Ga₂Al₂P₃Cl₃(100) slab in No. 5, thickness t = 5.1 Å | DFT-PBEsol | ionization energy: 5.3 eV